Simulation summary

Q: What does HSE06 on r2SCAN geometries give for a Ga atom (bonded to 4 O; 3.51 Å from the defect) at an O vacancy holding one H (charge -1; as H on metal; the missing O was bonded to 2 Ga and 1 Zn; nearest metals Zn at 1.7 Å, Ga at 1.7 Å, Ga at 2.9 Å, Ga at 3.5 Å and In at 3.8 Å) in InGaZnO<sub>4</sub> (amorphous, low density, 4.75 g/cm³) (remark: such values missed their lab check; a learned potential made the glass; metals trap two of the electrons, and in HSE06 such forms are almost never as stable as charge +1)?
A: The quadrupole coupling C_Q of ⁷¹Ga is 10.9 MHz.